Calculated properties

MgZnO2:Ga (space group Pmc2₁) with Ga substituting 6.25% of Zn, [Ga_Zn] = 1.3×10²¹ cm⁻³, ordered alloy, periodically repeated neutral dopants, lattice constants fixed at the undoped r2SCAN values, no SOC by LAK on r2SCAN geometries (remark: not checked against measurements) -> Fermi level above the conduction band edge (undoped host with as many electrons in rigid bands) 1.084 eV, density of states at the Fermi level (undoped host with as many electrons in rigid bands) 2.3e+21 per eV per cm³